stannous oxide [Pca2₁], conduction electrons by HSE06+SOC => maximum S²σ/τ at 300 K 12 ×10¹⁰ W/(m K² s), maximum S²σ/τ at 600 K 43 ×10¹⁰ W/(m K² s), maximum S²σ/τ at 900 K 78 ×10¹⁰ W/(m K² s)